Simulation summary

Compound & Case & Functional & Remark & Result \\
\hline
hydroxylated wurtzite ZnO(0001) (5.6 bridging OH/nm²) & surface Zn atom (bonded to 4 O; 1.3 Å below the adsorbate-free surface's top heavy atom; one of 2 alike) beside reacted iPrOH (split into C3H7O (on Zn) and H (on O)), adsorbed at an areal density of 0.92/nm² & PBEsol ΔSCF on r²SCAN+rVV10 geometries & the slab has an unscreened polarization field; the slab's own field lowers the top's lines by roughly 0.2 eV against the substrate's; its calibration, in a metal, may not carry over; other products may be lower & BE(Zn 2p3/2) relative to E$_{vac}$ of the surface prior to adsorption (single-line experimental calibration) 1024.64 eV \\
bare β-Si3N4(0001) & reaction SiH3* → SiH2* + H* (further dissociation; following SiH3(NiPr2) → SiH3* + NiPr2*; the grafted Si is bonded to one N of the surface), 1.50 nm² surface cell & HSE06-D3(BJ)//r²SCAN+rVV10 & not checked against measurements & activation energy 0.49 eV; reverse activation energy 0.20 eV \\
fluorinated (-111) surface of monoclinic HfO$_{2}$ with 18.3 F atoms per nm² & reaction Hf(PEt3)* + PEt3(g) → Hf(PEt3)2* at a top Hf atom (originally bonded to 6 F; already out on the surface, 6.3 Å from its lattice site), after surface restructuring, in a cell of 1.31 nm² & ωB97M-V//r²SCAN+rVV10 & not checked against measurements; crowded by its periodic images; the surface has many rebuilt forms, and lower ones may exist; the surface is metastable, as it has a lower form & energy of reaction for ligand uptake -1.59 eV \\
amorphous InGaZnO_x (In/Ga/Zn molar ratio 2/1/3) & Zn atom (bonded to 4 O; 2.91 Å from the defect) at an O vacancy holding one H (charge +1; as H on metal; the missing O was bonded to 2 In and 2 Zn; nearest metals Zn at 2.0 Å, In at 2.3 Å, In at 2.3 Å, Zn at 3.0 Å and Zn at 3.1 Å) & r²SCAN & such values missed their lab check; a learned potential made the glass & zinc-67 quadrupolar coupling C_Q 18.6 MHz; EFG asymmetry parameter η 0.37 \\
non-crystalline InGaZnO$_{4}$ formed by cooling at 3 kelvin per picosecond & O atom (neighbours Ga at 1.85 Å (which has 4 O), In at 2.06 Å (5 O), In at 2.26 Å (5 O); 3.21 Å from the defect) at an O vacancy (charge 0; the missing O was bonded to 3 In and 1 Zn; nearest metals Zn at 1.7 Å, In at 1.8 Å, In at 2.6 Å, In at 3.1 Å and In at 3.3 Å), broadened by 1 eV, energy scale aligned to the experimental peak of ZnO & LAK with a full core hole on r²SCAN geometries & such values missed their lab check; a learned potential made the glass & oxygen K-edge XAS onset (0.25 Mb cross-section threshold) 531.13 eV; O K-edge absorption centroid position in the 528–548 eV window 538.23 eV; O K-edge XAS peak position (1st of 2 peaks) 533.6 eV; O K-edge absorption peak energy (2nd of 2 peaks) 536.8 eV \\
monoclinic hafnium oxide & C–La defect pair (CO–LaHf), charge -2, spin 1/2, on the O site with 4 Hf at a mean 2.20 Å, about C1 symmetry, nucleus: O with 4 Hf at 2.09 to 2.34 Å, 2.65 Å from the atom with the most spin & PBEsol on HSE06 geometries & the sign means little, as η is near 1 & ¹⁷O nuclear quadrupole coupling e²Qq/h -0.88 MHz \\
zinc-blende SiGe & Ag-on-Si substitution (AgSi), an ordered alloy, charge 0, spin 1/2, about Cs symmetry, nucleus: Ag with 4 Ge at 2.47 to 2.54 Å, part of the defect, 2.53 Å from the atom with the most spin & PBEsol on HSE06 geometries & not the lowest state that a search found; not HSE06's ground state; may be spin-contaminated; sensitive to the k-mesh & Voronoi spin population of the atom 0.114 electrons \\
amorphous In-Ga oxide (In:Ga = 2:1) & O atom (bonded to 3 In; 2.76 Å from the defect) at an O vacancy holding two H (charge +2; as one H on metal and a hydroxyl; the missing O was bonded to 4 In; nearest metals In at 2.1 Å, In at 2.2 Å, In at 2.5 Å, In at 2.6 Å and Ga at 3.6 Å) & LAK on r²SCAN geometries & such values missed their lab check; a learned potential made the glass & oxygen-17 quadrupolar coupling C_Q 5.31 MHz \\